Calculated properties

Formula, Symmetry, System, Method, Remark, Result, experimental value
double perovskite Ca2InOsO6(010) surface, -, terminated by O over O, r2SCAN, -, theoretical gap at face 0.70 eV, -
Ti3O3N2, Cmcm, "Al on Ti's site, site 4c at 0 0.2 0.25", HSE06, further charges may be stable, transition level above valence band (0/-1) 0.20 eV; transition level below conduction band (0/-1) 2.53 eV, -
stannous sulfate (SnSO4), P-1, -, r2SCAN+rVV10, -, energy above hull 72 meV/atom; cohesive energy 4.49 eV/atom; density 4.24 g/cm³; formation energy with spin-orbit coupling -1.493 eV/atom, "SnSO4 (Pnma): formation enthalpy -887 kJ/mol, or -1.53 eV/atom; SnSO4 (orthorhombic, Pnma): density 4.15 g/cm³ (298 K)"
CuHg2BS4, I-4, missing Cu atom (v_Cu), HSE06, -, transition level above valence band (0/-1) 0.03 eV; transition level below conduction band (0/-1) 1.23 eV, -